LiRuBi2O6 (R3, no. 146), neutral bismuth-site vacancy (V_Bi) (site 1 of 2), supercell size: 30 atoms, reference: pure elements by vdW-DF-cx (remark: not the ground state; doubtful: it includes the strain energy of another functional's geometry) -> formation energy 4.09 eV
KTe3O6F (R-3), neutral K vacancy, 44-atom cell, from the pure elements by DFT-r2SCAN -> formation energy 5.30 eV
ordered TaWSe3.5Te0.5 (Pm, no. 6), neutral tellurium antisite on the tantalum site (Te_Ta) (next to 6 Se), supercell size: 24 atoms, reference: pure elements by OFR2 (remark: doubtful: it includes the strain energy of another functional's geometry) -> formation energy 4.92 eV
CrCo4 (C2/m, no. 12), neutral interstitial hydrogen (H_i), 30-atom simulation cell, Co-rich chemical potentials by r²SCAN+rVV10 (remark: doubtful: it includes the strain energy of another functional's geometry) -> formation energy 0.02 eV
Cu4GaP10 (R3m, no. 160), neutral phosphorus-site vacancy (V_P) (site 2 of 4), supercell size: 30 atoms, reference: pure elements by DFT-r2SCAN -> formation energy 1.35 eV
SrYAgSe3 (C2/m, no. 12), neutral silver-site vacancy (V_Ag), supercell size: 36 atoms, reference: pure elements by r²SCAN+D3(BJ) -> formation energy 0.62 eV
Si8CGe7 (Pmm2), neutral Si vacancy (site 2 of 6), 32-atom cell, from the pure elements by DFT-r2SCAN -> formation energy 2.53 eV
Y4Al2O9 (P2_1/c, no. 14), neutral yttrium-site vacancy (V_Y) (site 4 of 4), supercell size: 60 atoms, reference: pure elements by WC (remark: doubtful: it includes the strain energy of another functional's geometry) -> formation energy 14.63 eV